Simulation summary

hexagonal Ru3Co3Ge2Si (P-62m) / optPBE-vdW (remark: doubtful: the cell and its end members may not have kept one structure) / energy of mixing from Ru6Ge2Si and Co6Ge2Si in the P-62m structure 5.842 meV/atom